PBEsol+DMFT predicts that NaTlFe₂S₄ (sodium thallium iron sulfide) (C2) has a calculated E_gap of 0.00 eV.
PET-OMat-S (machine-learned potential) gives AuCuZn2 (Pmmn) a formation energy of -0.17 eV atom⁻¹.
HSE06 gives Al3 Ga1 P3 Sb1 (P3m1) (remark: without LO-TO splitting) a top zone-centre optical mode of 459 cm^-1.
mBEEF predicts that HfZrSnS₆ (hafnium zirconium tin sulfide) (Cm) (remark: doubtful: it includes the strain energy of another functional's geometry) has a mixing energy relative to Hf₂SnS₆ and Zr₂SnS₆ in the C2/m structure of 0.713 meV atom⁻¹.
PET-OMat-S (machine-learned potential) predicts that the Nb-Zr-Zn compound NbZr₄Zn₃ (P4/mmm) has a formation energy of -0.20 eV atom⁻¹.
HSE06+BSE predicts that dolomite-type BaB₂SnO₆ ((0001) biaxial strain, ε = -0.5%) has an E_b (lowest direct exciton) of 0.949 eV and a BSE refractive index at 589 nm of 1.847.
When unstrained Sc2S3 (Fddd) is measured, the band gap is 2.8 eV. HSE06 gives scandium sesquisulfide (Sc₂S₃) (R3̄c) (under biaxial strain of +1.6% in the (112̄0) plane, other dimensions fixed) a calculated E_gap of 2.62 eV.
HSE06 predicts that Au2 Na2 S1 Se3 (Amm2) has a calculated E_g^dir of 1.645 eV and a directionally averaged hole effective mass (harmonic mean) of 0.815 m₀.
LDA predicts that Sn2Si7C (R3m) (-0.75% biaxial strain in the (0001) plane) has a DOS within ~0.2 eV of E_F of 0.118 states/eV per atom, a strain-induced change in total energy of 1.334 meV atom⁻¹ and an average in-plane stress (tensile positive) of -1.397 GPa.
PBEsol gives the Ru-Pt compound RuPt (P4/mmm) an atomic volume of 14.1 Å3/atom.
r2SCAN predicts that the Nb-W compound NbW₂ (Cmme) has a calculated E_gap of 0.00 eV.
When unstrained GeTe (R3m) is measured, the optical gap is 0.5 eV. LDA gives rhombohedral germanium monotelluride (uniaxially strained by +1% along [11̄00]) (remark: doubtful: the k-points may have missed a band edge, or a crossing of bands) a calculated E_gap of 0.37 eV.